Calculated properties

Task: estimate the r2SCAN+rVV10 result for As2 I3 Sb1 Sr6 (No. 12).
Answer: shortest Sr–As distance 3.08 Å, shortest Sr–Sb distance 3.22 Å and shortest Sr–I distance 3.47 Å

Q: What does r2SCAN+rVV10 give for C14H14O3 (No. 2)?
A: The C 2p orbital occupancy per atom is 2.7, the occupied C 2p band center relative to the valence band maximum is -5.00 eV, the H 1s orbital occupancy per atom is 0.7, the occupied H 1s band center relative to the valence band maximum is -5.27 eV, the O 2p orbital occupancy per atom is 4.5 and the occupied O 2p band center relative to the valence band maximum is -3.94 eV.